[DFT (PBEsol)] SnGa₂La₅ (I4/mcm), neutral La vacancy defect (14-fold site), vs. pure elements, 32 atoms/cell: E_f = 1.54 eV